We ran PBEsol ΔSCF on r2SCAN+rVV10 geometries on a surface Rh atom (bonded to 9 Rh, and to Co of the adsorbate; level with the adsorbate-free surface's top heavy atom) beside reacted Co(CO)3(NO) (split into C2CoNO3 (on Rh) and CO (on Rh)) on bare Rh(111) (coverage 1.01 per nm²) (remark: its lab check passed, but had no case like this; other products may be lower) and found that its BE(Rh 3d5/2) relative to the Fermi edge with single-line experimental calibration is 306.85 eV and its Rh 3d5/2 relative binding energy (substrate line set to zero) is -0.37 eV.